First-principles data

According to PBEsol, FeRh2Ge (space group I4/mmm) has a theoretical band gap of 0.0 eV.
According to HSE06, Tl2ScLuSe4 (space group P2/m, monoclinic) has a theoretical band gap of 1.2 eV.
According to HSE06, AgCo4Nb (space group F-43m, cubic) has a theoretical band gap of 0.0 eV.
According to GW (G0W0 from r²SCAN), the (010) surface of IrPTe (space group Pca21) (12.1 Å film) has a theoretical band gap of 1.3 eV.
At the N12 level, the Bi2Pb2RbCs(010) surface (space group Imm2, orthorhombic) (slab thickness = 7.0 Å) shows a theoretical band gap of 0.8 eV.
At the HSE06 level, Rh2YMgSi2 (space group C2/m, monoclinic) shows a theoretical band gap of 0.0 eV.
At the WC level, the Sn4SbP2(10-11) surface (space group R-3m, rhombohedral) (slab thickness = 10.5 Å) shows a theoretical band gap of 0.0 eV.
At the r²SCAN+rVV10 level, the (110) surface of Cu2O3 (space group Fdd2) (11.2 Å film) (remark: doubtful: the gap is so narrow that the bands may be crossed or inverted) shows a theoretical band gap of 0.1 eV.
According to HSE06, Ag5MgSr (space group I-4m2, tetragonal) has a theoretical band gap of 0.0 eV.
According to HSE06, Ac4CdZnO8 (space group Cmmm, orthorhombic) has a theoretical band gap of 2.2 eV.
According to r2SCAN, UPTe (space group I4/mmm) has a theoretical band gap of 0.0 eV.
According to HSE06, a slab model of the (10-11) surface of AlFe3Ge (thickness t ≈ 8 Å (ordered-cell indices), In substitution at the outermost Al sites) has a theoretical band gap of 0.0 eV.
At the HSE06 level, the Cu4NiCo(11-20) surface (space group P3m1, trigonal) (slab thickness = 6.2 Å) shows a theoretical band gap of 0.0 eV.
At the HSE06 level, the (100) surface of WPtNi2 (space group I-4m2) (7.3 Å film) shows a theoretical band gap of 0.0 eV.
According to HSEsol, the (11-20) surface of TiZnGa (space group P-6m2) (12.5 Å film) has a theoretical band gap of 0.0 eV.
According to LDA, Ag2CuSn2 (space group Fmmm) has a theoretical band gap of 0.0 eV.